Calculated properties

Q: What does PET-OMAD-S (machine-learned potential) give for substitutional Sn on the Mg site (Sn(Mg)) in Pt2LaMg2 in No. 10 (1-in-12 replacement)?
A: The substitution energy is -0.2 eV.

Q: What does vdW-DF-cx give for a neutral Au-on-In antisite (Au(In)) in Al3InAu2 in No. 115 (periodic cell with 24 atoms)?
A: The density of states within about 0.4 eV of the Fermi level is 0.314 states/eV per atom.

Task: estimate the PBEsol result for substitutional Mg on the Sb site (Mg(Sb)) in lithium thioantimonite (Li3SbS3) in No. 148 (1-in-4 replacement) (remark: doubtful: the moment doesn't fit the electron count, so bands are partly filled on this k-mesh).
Answer: net spin moment of the cell 0.869 μB and largest spin moment on one atom 0.124 μB

Q: What does HISS give for the (110) surface plane of TaYN2O in No. 26 (9.0-Å-thick slab)?
A: The ionization potential is 5.3 eV.

Q: What does LDA give for Pb4Sn4Se2TeS5 in Immm?
A: The theoretical band gap is 0.0 eV.

Q: What does r2SCAN+rVV10 give for the (10-11) surface plane of RaAs2O6 in No. 162 (7.0-Å-thick slab)?
A: The surface energy is 0.5 J/m².

Task: estimate the PET-MAD-S 1.6 (machine-learned potential) result for Cd4NbTa5 in No. 65.
Answer: bulk modulus 120 GPa

Q: What does MGGAC give for substitutional Cu on the Al site (Cu(Al)) (6-fold site) in sillimanite (Al2SiO5) (1-in-8 replacement)?
A: The net spin moment of the cell is 2.004 μB and the largest spin moment on one atom is 1.124 μB.

Q: What does HSE06 give for Pd4Ba2SbS7 in No. 1 (intermediate defect pair)?
A: The theoretical widest gap near the Fermi level is 0.599 eV and the theoretical gap between filled and empty levels is 0.599 eV.

Q: What does HSE06+D3 give for an isolated sheet of Li2TeCl6 in No. 162 (3-layer stack)?
A: The cleavage energy is 0.1 J/m².

Task: estimate the PBEsol result for the (010) surface plane of Ni3Pt3Co in No. 44 (3.6-Å-thick slab).
Answer: density of states within about 0.2 eV of the Fermi level 1.539 states/eV per atom, spin polarisation near the Fermi level -57.97 % and largest spin moment on one atom 2.057 μB

Q: What does PBEsol give for S substituting for Se (next to 3 Pd) in PtPd2Te4Se2 in Cm (1 in 6)?
A: The substitution energy is 0.2 eV.

Q: What does HSE06 give for substitutional Al on the Ga site (Al(Ga)) (next to 3 Pd, 2 Pt and 6 Ti) in Ga2PdPtTi2 in No. 187 (1-in-12 replacement)?
A: The substitution energy is -0.2 eV.

Q: What does r2SCAN give for substitutional Cd on the Na site (Cd(Na)) in InNaGe in No. 216 (1-in-8 replacement)?
A: The density of states within about 0.4 eV of the Fermi level is 0.136 states/eV per atom.

Q: What does PBEsol give for Sn2GeN4 in No. 74 (remark: doubtful: two programs disagree under PBEsol)?
A: The energy of mixing from Ge3N4 and Sn3N4 in the Fd-3m structure is 47.90 meV/atom.

Task: estimate the PBEsol result for δ-SnAu in No. 194.
Answer: density of states within about 0.4 eV of the Fermi level 0.336 states/eV per atom

Q: What does r2SCAN give for substitutional Co on the Fe site (Co(Fe)) in IrFeO4 in No. 109 (1-in-4 replacement)?
A: The density of states within about 0.4 eV of the Fermi level is 0.333 states/eV per atom, the spin polarisation near the Fermi level is -2.04 %, the net spin moment of the cell is 1.26 μB and the largest spin moment on one atom is 1.437 μB.

Q: What does HSE06 give for Hf2Ti3N4 in P-3m1?
A: The density of states within about 0.4 eV of the Fermi level is 0.328 states/eV per atom.

When undoped GeS2 (amorphous) is measured, the optical gap is 3.07 eV.
Task: estimate the HSE06+D3 result for Ti substituting for Ge in GeS2 in P42/nmc (1 in 8).
Answer: theoretical widest gap near the Fermi level 1.596 eV and theoretical gap between filled and empty levels 1.596 eV

Task: estimate the PBEsol result for FeTi5N6 in No. 12 (remark: not the ground state).
Answer: longitudinal speed of sound in a polycrystal 9.602 km/s, transverse speed of sound in a polycrystal 5.600 km/s and elastic Debye temperature 881.0 K

Task: estimate the r2SCAN+D3(BJ) result for a neutral Zn monovacancy (V(Zn)) (site 2 of 4) in Zn4CdMgS6 in No. 156 (relative to the pure elements, supercell of 36 atoms) (remark: doubtful: it includes the strain energy of another functional's geometry).
Answer: formation energy 4.8 eV

Experimentally, Al0.25Ga0.25In0.5P (alloy, F-43m) has a band gap of 2.25 eV (disordered alloy, at direct-indirect crossover composition).
Q: What does r2SCAN+rVV10 give for In2GaAlP4 in Pm?
A: The theoretical widest gap near the Fermi level is 1.684 eV and the theoretical gap between filled and empty levels is 1.684 eV.

Task: estimate the HSEsol result for substitutional Cu on the Pt site (Cu(Pt)) (4-fold site) in Pt3MnSr2Si4 in No. 21 (1-in-9 replacement).
Answer: density of states within about 0.4 eV of the Fermi level 0.337 states/eV per atom, spin polarisation near the Fermi level 4.68 %, net spin moment of the cell 11.54 μB and largest spin moment on one atom 4.089 μB

Task: estimate the HSE06 result for Co2VNbGe2 in No. 6.
Answer: lattice constant a 7.841 Å, lattice constant b 3.923 Å and lattice constant c 11.76 Å

Task: estimate the HISS result for substitutional As on the Si site (As(Si)) in AuIr2Si2 in No. 139 (1-in-18 replacement).
Answer: density of states within about 0.4 eV of the Fermi level 0.138 states/eV per atom

Q: What does r2SCAN give for the (100) surface of Ag2AlBO4 in I-4 (4.8 Å film)?
A: The electron affinity is 3.1 eV.

Q: What does GFN1-xTB (tight binding) give for SiGe7 in No. 8?
A: The density of states within about 0.4 eV of the Fermi level is 0.092 states/eV per atom and the energy of mixing from Si and Ge in the P63/mmc structure is -18.31 meV/atom.

Task: estimate the PBEsol result for Ca2RaSb2 in No. 164.
Answer: elastic constant C13 21.51 GPa, elastic constant C33 43.39 GPa, elastic constant C44 23.99 GPa, Poisson's ratio (Hill average) 0.268, longitudinal speed of sound in a polycrystal 3.420 km/s and transverse speed of sound in a polycrystal 1.926 km/s

Task: estimate the HSE06 result for a neutral Si-on-Zn antisite (Si(Zn)) (4-fold site) in Al4Zn3Sr2Si in No. 115 (relative to the pure elements, supercell of 30 atoms) (remark: doubtful: it includes the strain energy of another functional's geometry).
Answer: formation energy 0.1 eV

Q: What does PBEsol give for V3Ti2Si4 in No. 14 (remark: without LO-TO splitting)?
A: The highest zone-center phonon frequency is 519 cm⁻¹.

Task: estimate the LDA result for a sheet of Ge4S6TeSe.
Answer: theoretical band gap 0.0 eV

Task: estimate the HSE06 result for a neutral La monovacancy (V(La)) in Ti2LaKO6 in No. 44 (periodic cell with 40 atoms).
Answer: theoretical widest gap near the Fermi level 2.544 eV, theoretical gap between filled and empty levels 0.000 eV, net spin moment of the cell 2.999 μB and largest spin moment on one atom 0.219 μB